Calculated properties

With vdW-DF-cx, we obtain for trigonal Hf3TiBi2As2 [P-3m1, no. 164] (P-3m1 ordering, 0% unlike pairs) (remark: doubtful: it includes the strain energy of another functional's geometry) an E − E(P3m1 ordering) of 3.222 meV atom⁻¹.
With TM, we obtain for hexagonal Hf3TiP4 [P-6m2, no. 187] (P-6m2 ordering, 50% unlike pairs) (remark: doubtful: it includes the strain energy of another functional's geometry) an E − E(P3m1 ordering) of -0.192 meV atom⁻¹.
With mBEEF, we obtain for trigonal Zr3TiSb4 [P-3m1, no. 164] (remark: doubtful: it includes the strain energy of another functional's geometry) an E − E(P3m1 ordering) of 2.827 meV atom⁻¹.
With rMS-RPBEl, we obtain for trigonal ScHf3C2Te2 [P-3m1, no. 164] (P-3m1 ordering, 17% unlike pairs) (remark: doubtful: it includes the strain energy of another functional's geometry) an E − E(P3m1 ordering) of 0.098 meV atom⁻¹.
Calculations on orthorhombic Mg2SeTe [Pmn21, no. 31] (Pm ordering, 50% unlike pairs) with hybrid DFT (HSE06) (remark: doubtful: a label or description may not fit the structure that was computed) yield an E − E(P3m1 ordering) of -6.349 meV atom⁻¹.
With DFT (LDA), we obtain for RuCoNiAl3 [P-3m1] (P-3m1 order with 100% unlike pairs) (remark: doubtful: it includes the strain energy of another functional's geometry) an E − E(P3m1 ordering) of -1.493 meV atom⁻¹.